- 4H-silicon carbide, point defect Pd<sub>Si</sub>, 4H polytype, charge +1, spin 1/2, on the hexagonal site of Si, about C3v symmetry, nucleus: Si with 4 C at 1.87 to 1.88 Å, 5.01 Å from the atom with the most spin, mean of 3 alike: HSE06 (remark: the isotropic part lacks core polarization) ²⁹Si HFC A<sub>xx</sub> (principal value of smallest magnitude) -10.2 MHz, median-magnitude eigenvalue of A(²⁹Si) -10.6 MHz, largest-magnitude principal component of A(²⁹Si) -14.5 MHz
- diamond cubic silicon (Fd-3m), (Se<sub>Si</sub> + S<sub>Si</sub>) complex, charge +1, spin 1/2, about C3v symmetry, nucleus: Si with 1 S at 2.29 Å and 3 Si at 2.33 to 2.36 Å, with the most spin, mean of 3 alike: HSE06 (remark: probably depends on the cell's size; sensitive to the k-mesh; the isotropic part lacks core polarization) ²⁹Si HFC A<sub>xx</sub> (principal value of smallest magnitude) -11.3 MHz, median-magnitude eigenvalue of A(²⁹Si) -11.5 MHz, largest-magnitude principal component of A(²⁹Si) -27.9 MHz